Calculated properties

crystal, symmetry, method, remark, E_f [eV per atom]
Zr2PdGe, P4/mmm, r²SCAN, -, -0.6
rhombohedral CoGe₂NiSi₂, #166, r²SCAN, -, -0.2
orthorhombic ordered In₀.₂₅Ga₀.₇₅As₀.₅P₀.₅, #38, GGA-PBEsol, -, -0.3
tetragonal Co₂MgMn, #123, PET-OMat-S (machine-learned potential), -, 0.0
orthorhombic BaCu₃O₅Sr, #38, WC, doubtful: it includes the strain energy of another functional's geometry, -1.5
tetragonal AgLiO₄Sr₂, #123, r2SCAN+D4, -, -2.0
Sr4CuAu, P4/mmm, LDA, -, -0.2
rhombohedral HgMg₂O₃, #166, mBEEF, doubtful: it includes the strain energy of another functional's geometry, -2.1
monoclinic CsH₂Si, #5, GGA-PBEsol, -, -0.2
orthorhombic Co₂MnY₂, #71, MACE-MPA-0 (machine-learned potential), -, -0.2
rhombohedral ordered Cd₀.₇₅Zn₀.₂₅S₀.₇₅Se₀.₂₅, #160, GGA-PBEsol, -, -0.7
BaCuBiSe3, P21/m, r²SCAN, -, -1.0